Computed values

crystal & symmetry & system & method & remark & electronic DOS in a window of about ±0.4 eV centered on the Fermi energy [states/eV per atom] & spin polarization around the Fermi energy [%] & maximum site-projected spin moment [μ_B] \\
\hline
CoTiNi2N & P4/mmm & on the lattice of CoPtNi2N & r²SCAN & doubtful & 0.889 & -58.28 & 1.385 \\